amorphous Si35O55.3N9.8 was studied in r2SCAN meta-GGA (remark: a learned potential made the glass), where its ε_s equals 4.50.